(ethylcyclopentadienyl)(pyrrolyl)ruthenium adsorbed on a full inhibitor layer of acetic acid (bound by AcOH + OH* → C2H3O2* + H2O; 0.7 per nm²) on methyl-functionalized amorphous SiO2 (model of SiOCH) with 2.8 Si-CH3/nm² and 1.4 OH/nm² (cell footprint 1.45 nm²) was studied in r²SCAN+rVV10 (remark: not checked against measurements; one patch of a glass that a learned potential made; the slab may have a lower form), where its molecular adsorption energy (negative if bound) equals -0.65 eV.